Computed values

grain-boundary Ru in fcc Ir, S11 (113)[1-10] symmetric tilt boundary, on an Ir site at a distance of 1.3 Å from the grain boundary plane, 1 solute atom per 0.86 nm² of boundary by r²SCAN (remark: this method missed its lab check) -> ΔE_seg (bulk Ir substitutional reference, negative = exothermic segregation) 0.04 eV